Compound; Space group; Case; Theory; Remark; Result
cubic Ti₃Ir; Fm-3m; -; rev-vdW-DF2; doubtful: it includes the strain energy of another functional's geometry; enthalpy of formation -0.5 eV atom⁻¹
monoclinic Ag₂Al(110) surface; C2/c; 8.2 Å slab; DFT-PBEsol; doubtful: this method may have relaxed the cell to another structure than the given one; work function φ 4.3 eV
monoclinic K₂Sn₃Te₅; C2/m; -; PET-MAD-S 1.6+D3(BJ) (machine-learned potential); -; cell volume per atom 36 Å^3/atom
cubic ZrAuIn; F-43m; cadmium substituting for indium, 1/8 substitution; RS-DDH; doubtful; "calculated widest DOS gap near the Fermi level E_F 0.370 eV; cell spin magnetic moment 0.238 Bohr magnetons; highest spin magnetic moment among all atomic sites 0.016 Bohr magnetons"
W; Pm-3n; Zn substituting for W (12-fold site), 1 in 32; DFT (r2SCAN); -; "lattice parameter a 5.042 Å; mean dopant-site bond length (CN = 12) 2.803 Å; per-atom volume change ΔV/V_0 -0.652 %"
tetragonal SrPt₂ZnGe; I-4m2; -; HISS; -; near-Fermi-level density of states (DOS, window half-width ≈ 0.2 eV) 0.401 states/eV per atom
orthorhombic Cu₂MnGeS₄; Pmn2₁; neutral hydrogen interstitial, 32 atoms per supercell; DFT (r2SCAN); -; "cell spin magnetic moment 19 Bohr magnetons; highest spin magnetic moment among all atomic sites 4.319 Bohr magnetons"
hexagonal ZrNiSi(11-20) surface; P6₃mc; 4.0 Å slab; hybrid DFT (HSE06); doubtful: it includes the strain energy of another functional's geometry; γ_surf 2.3 J m-2
Ga5AlN5P; Cm; -; DFT (r2SCAN); -; "calculated widest DOS gap near the Fermi level E_F 0.216 eV; calculated HOMO-LUMO gap 0.216 eV"
tetragonal Sr₂Rh₄InAs₃; P-4m2; neutral vacancy on the rhodium sublattice (site 2 of 3), 30-atom cell, chemical potentials of the pure elements; OFR2; doubtful: it includes the strain energy of another functional's geometry; ΔE_f 1.2 eV
trigonal Sn₂Ge₂SSe₇; P3m1; neutral vacancy on the selenium sublattice (site 6 of 7), 36-atom cell, chemical potentials of the pure elements; SevenNet-l3i5+D3(BJ) (machine-learned potential); -; ΔE_f 1.0 eV
CuAsF5; C2/c; sheet, 2 layers; HLE16; not the ground state; highest spin magnetic moment among all atomic sites 0.000 Bohr magnetons
monoclinic Cd₂HgZnTe₄; Pm; neutral vacancy on the mercury sublattice, 32-atom cell, chemical potentials of the pure elements; DFT (LDA); doubtful: it includes the strain energy of another functional's geometry; ΔE_f 2.0 eV
tetragonal ScHfSb; P4/nmm; magnesium substituting for scandium, 1/8 substitution; hybrid DFT (HSE06); -; ΔE_sub 0.9 eV
cubic tantalum dihydride(111) surface; Fm-3m; 5.2 Å slab; DFT (LDA); -; near-Fermi-level density of states (DOS, window half-width ≈ 0.2 eV) 0.551 states/eV per atom
monoclinic Ga₃AlAs₃Sb; Cm; -; DFT (r2SCAN); -; "lowest photon energy hν with α ≥ 10 μm⁻¹ 2.105 eV; optical reflectance for 589 nm light 37.88 %; 589 nm refractive index 4.146; absorption index k at 589 nm 0.467; 193 nm refractive index 1.174; absorption index k at 193 nm 2.635"
hexagonal Sc₂Ni₃Si; P6₃/mmc; -; DFT (r2SCAN); -; "lattice parameter a 4.967 Å; cell length c 7.649 Å; density 5.976 g/cm^3; ⟨d_NN⟩ 2.518 Å; minimum nearest-neighbour distance 2.396 Å"
tetragonal Li₂HgSiSe₄(100) surface; I-42m; 11.4 Å slab; DFT (LDA); -; calculated band gap E_g 1.1 eV
TiPtSe₄; -; indium substituting for titanium in a sheet, 1/6 substitution; DFT-PBEsol; -; work function φ 5.3 eV
anti-NiAs-type niobium nitride; -; -; DFT-PBEsol; -; near-Fermi-level density of states (DOS, window half-width ≈ 0.4 eV) 0.218 states/eV per atom
Zr6RuIn; R-3; neutral Ru vacancy, 32-atom cell; HISS; -; near-Fermi-level density of states (DOS, window half-width ≈ 0.4 eV) 0.689 states/eV per atom
FeNi2; Cmcm; (001) surface, 3.5 Å film; hybrid DFT (HSE06); doubtful: it includes the strain energy of another functional's geometry; γ_surf 2.0 J m-2
tetragonal Ba₃Hf₂O₇; I4/mmm; strontium substituting for barium (9-fold site), 1/6 substitution; DFT-PBEsol; -; ΔE_sub 0.1 eV
WPdNi2Ge2; P4mm; neutral Ge-on-Pd antisite, 24-atom cell, from the pure elements; PET-OMat-S (machine-learned potential); -; ΔE_f 1.4 eV